rhombohedral Ti3Ni4 (R-3, rhombohedral), substitutional Zr on the Ti site, site fraction 1/12; PET-OMat-S (machine-learned potential); substitution energy 0.03 eV
trigonal AuSnAs (P3m1, trigonal), substitutional Pb on the Sn site, site fraction 1/9; MACE-MPA-0 (machine-learned potential); substitution energy 0.23 eV
delta-WN, substitutional Cr on the W site, site fraction 1/18; hybrid DFT (HSE06) (remark: doubtful); substitution energy -2.09 eV
HfGeSiN4 (Cm), Ta substituting for Hf (6-fold site), 1 in 4; rev-vdW-DF2 (remark: doubtful: it includes the strain energy of another functional's geometry); substitution energy 1.60 eV